Computed values

ωB97M-V//ωB97X-D3(BJ) run on the gas-phase dissociative ionization e⁻ + POBr → PO + Br⁺ + 2 e⁻ (remark: not checked against measurements) finished: thermochemical onset at 0 K = 14.76 eV
CCSD(T)//ωB97X-D3(BJ) run on the gas-phase dissociative electron attachment e⁻ + ZrCl(NH2)2 → ZrCl(NH2) + NH2⁻ (remark: not checked against measurements; a ground state's spin is unsure) finished: thermochemical onset at 0 K = 3.91 eV
ωB97M-V//ωB97X-D3(BJ) run on gas-phase ion-pair formation e⁻ + SnMe3(dmae) → SnMe3⁻ + dmae⁺ (rearranged) + e⁻, dmae: 2-dimethylaminoethoxo (remark: not checked against measurements) finished: thermochemical onset at 0 K = 6.91 eV
ωB97M-V//ωB97X-D3(BJ) run on the gas-phase dissociative ionization e⁻ + As(NH2)2 → As(NH2) + NH2⁺ + 2 e⁻ (remark: not checked against measurements; a ground state's spin is unsure) finished: thermochemical onset at 0 K = 13.95 eV
r²SCAN-D4//ωB97X-D3(BJ) run on gas-phase dissociative electron attachment e⁻ + Hf(OEt)3 → Hf(OEt)2⁻ + OEt (remark: not checked against measurements; a structure keeps a stray imaginary mode) finished: thermochemical onset at 0 K = 4.70 eV
r²SCAN-D4//ωB97X-D3(BJ) run on the gas-phase dissociative ionization e⁻ + InCl2(NH2) → InCl2 + NH2⁺ + 2 e⁻ (remark: not checked against measurements) finished: thermochemical onset at 0 K = 13.77 eV
r²SCAN-D4//ωB97X-D3(BJ) run on gas-phase dissociative electron attachment e⁻ + In(EtCp)Me2 → InMe2 + EtCp⁻ (remark: not checked against measurements) finished: thermochemical onset at 0 K = 0.79 eV
CCSD(T)//ωB97X-D3(BJ) run on gas-phase DEA reaction TiCl(NH2)3 + e⁻ → Ti(NH2)3⁻ + Cl (remark: not checked against measurements; some of this molecule's thresholds have a large triples correction; a ground state's spin is unsure) finished: thermochemical onset at 0 K = 4.69 eV